First-principles data

Crystal  Space group  System  Functional  Remark  Result
orthorhombic ordered Mg0.25Zn0.75Se0.25Te0.75  Pmm2  -  PET-OMat-S (machine-learned potential)  -  formation energy from the elements -0.64 eV/atom
MgRuO4F  C2/m  -  PBEsol  -  electronic density of states near the Fermi level (within about 0.4 eV) 0.501 states/eV per atom; electron spin polarization in an energy window around E_F 39.11 %; largest single-site spin moment (m_max) 0.401 μ_B
rhombohedral AsI6K2Tl  R3  -  r²SCAN+D4  -  static dielectric constant 22.2
cubic CuPtScZn  F-43m  -  PBEsol  -  wavenumber of the lowest-lying optical phonon at the Brillouin zone centre (negative if imaginary) 98.07 1/cm
Nb2Ir3Pt3  Fmmm  -  MACE-MPA-0 (machine-learned potential)  -  G_Hill 149.6 GPa; VRH Young's modulus 388.6 GPa; largest normal-mode wavenumber at the simulation cell's Brillouin-zone center 192.7 1/cm; ΔH_mix relative to NbIr3 (Pm-3m) and NbPt3 (Pm-3m) -14.43 meV atom⁻¹; VRH Poisson's ratio 0.298; polycrystalline longitudinal sound velocity 5.367 km/s
trigonal In3Pd2  P-3m1  under uniaxial strain of +1% in the [11-20] direction  TASK  -  electronic density of states near the Fermi level (within about 0.2 eV) 0.264 states/eV per atom
tetragonal ordered AlZr0.5Ti0.5  P4mm  -  r2SCAN  -  ρ 4.485 g/cc; ⟨d_NN⟩ 2.797 angstrom; lattice parameter along the a axis 3.087 angstrom; lattice constant c 7.500 angstrom; average nearest-neighbor distance at the 12-coordinate Al site 2.894 angstrom
ScRh3B2  P6/mmm  -  SOGGA  -  electronic density of states near the Fermi level (within about 0.2 eV) 0.432 states/eV per atom
monoclinic Cu2MgS3SeSi  Cm  -  HSE06  without LO-TO splitting  ω_max(Γ) 508 1/cm
tetragonal AgSc2Zn  P4/mmm  -  PBEsol  -  stiffness matrix element C13 69.05 GPa; stiffness matrix element C33 123.1 GPa; stiffness matrix element C44 60.29 GPa; intraband plasma frequency ω_p (isotropic average) 3.567 eV; in-plane Drude plasma frequency 3.820 eV; free-carrier plasma energy in the c direction 2.999 eV
rhombohedral ordered IrPTe0.75S0.25  R3  (0001) in-plane biaxial strain of -1.5%  PBEsol  -  average volume per atom 17.2 Å³/atom
monoclinic N6Zn  C2  -  HSE06  -  calculated band gap E_g 5.01 eV
cubic AgCaInZn  F-43m  using the CaAuAgIn cell parameters  r2SCAN  -  electronic density of states near the Fermi level (within about 0.2 eV) 0.309 states/eV per atom; average band velocity magnitude at E_F 9.361 10⁵ m/s
Cu2AlGaSe2Te2  C2  -  SCAN+rVV10  -  average volume per atom 24.1 Å³/atom
trigonal Cl6KMnSc  P312  -  MACE-MPA-0 (machine-learned potential)  doubtful: it relaxed to a cell whose proportions differ from the given one's by over 8%  average volume per atom 31.1 Å³/atom
FeGa2Si  P63/mmc  -  PET-OMat-S (machine-learned potential)  doubtful: the cell is unstable against strain in DFT  G_Hill 33.79 GPa; VRH Young's modulus 92.68 GPa; stiffness matrix element C11 193.9 GPa; stiffness matrix element C12 160.8 GPa; stiffness matrix element C13 47.93 GPa; stiffness matrix element C33 200.3 GPa